According to rev-vdW-DF2, monoclinic FeCl2 [C2/m] (+1.5% biaxial strain in the (001) plane) (remark: not the ground state; doubtful) has a near-Fermi-level density of states (DOS, window half-width ≈ 0.4 eV) of 0.944 states/eV per atom. According to HSE03, tetragonal TiSnS4 [I-4] (-3% uniaxial strain along [001]) has a calculated electronic band gap of 1.7 eV.